With SevenNet-l3i5+D3(BJ) (machine-learned potential), we obtain for a freestanding sheet of ordered In₀.₅Ga₀.₅Se (Imm2) (2 ML) a cleaving energy of 0.29 J/m2. Calculations on a sheet of V2Te3 (C2/m) (2 layers) with rVV10 yield a cleaving energy of 0.46 J/m2. Calculations on a freestanding sheet of MnS₂O₆F₂ (P3̄) (1L) with r2SCAN+D3(BJ) yield a cleaving energy of 0.17 J/m2. With HSE06+D3, we obtain for a freestanding sheet of PbFCl-type BiOBr (1L) a cleaving energy of 0.22 J/m2. With BEEF-vdW, we obtain for a freestanding sheet of TaSn₃SSe₇ (Pm) (1L) a cleaving energy of 0.19 J/m2. Calculations on a sheet of NbSn3S8 (C2/m) (1 layer) with r2SCAN+D3(BJ) yield a cleaving energy of 0.31 J/m2. Calculations on a freestanding sheet of NbMoS₂Se₂ (C2/m) (1L) with r2SCAN+D3(BJ) yield a cleaving energy of 0.46 J/m2. With r2SCAN+D3(BJ), we obtain for a freestanding sheet of ordered Hf₀.₇₅Zr₀.₂₅S₀.₅Se₁.₅ (Pm) (1L) a cleaving energy of 0.34 J/m2.